WSi2 (space group I4/mmm), interstitial W / r²SCAN + transition-state theory with r²SCAN vibrations (remark: this method missed its lab check on diffusion in compounds; its lowest form is W on Si's site plus Si interstitial; a lower path may exist) / log10 of the defect's own diffusion coefficient in cm²/s at 300 °C (along c): -27.3